Computed values

AlCoCu (I4mm), P = 8 GPa
functional: DFT-HSE06
computed energy band gap: 0.00 eV

KNbS3 (Amm2)
functional: B3PW91
remark: doubtful: the step to a band edge, which was taken from another method's bands, may not hold here
computed energy band gap: 0.96 eV